At the PBE level, ZrNbSi₂ (space group Pmmm, #47) (at 5 GPa) shows a volume per atom of 16.4 Å3/atom.